DFT results

According to HSE, MoRuIrO6 in P3m1 (-1% biaxial strain in the (0001) plane) has a magnetic moment of 0.2 μB/atom.
At the WC level, MnCo5Ni2 in No. 139 shows a magnetic moment of 1.5 μB/atom.